DFT results

Hg₃MgSSe₃ in P3m1, trigonal by PET-OMat-S (machine-learned potential) → E_form -0.43 eV per atom
CHfNbZn in P2/m, monoclinic by r2SCAN+SOC → E_form -0.55 eV per atom
Al₃IrScSn₂Y₂ in Amm2, orthorhombic by DFT (r2SCAN) → E_form -0.85 eV per atom
Ba₂O₆TaTi in P4/mmm, tetragonal by DFT-PBEsol → E_form -3.15 eV per atom
La6InSn2 in P-62m by DFT (r2SCAN) → E_form -0.63 eV per atom
HgSSe₄Zn₄ in R3m, rhombohedral by DFT (LDA) (remark: doubtful: it includes the strain energy of another functional's geometry) → E_form -0.50 eV per atom
HgTa₈ in I4/mmm, tetragonal by PET-OMAD-S (machine-learned potential) → E_form 0.06 eV per atom
Mg₅Se₄Te₂Zn in P3m1, trigonal by DFT (r2SCAN) → E_form -1.19 eV per atom
CuHfSi₂ in P4/nmm, tetragonal by DFT (r2SCAN) → E_form -0.48 eV per atom
Cu₄P₃S₄ in P-1, triclinic by DFT (r2SCAN) → E_form -0.28 eV per atom
Cl₂Po in P4/mmm, tetragonal, relaxed from Pmmm by hybrid DFT (HSE06) → E_form -0.13 eV per atom
GeLi₃ in Fm-3m, cubic by SCAN+rVV10 → E_form -0.36 eV per atom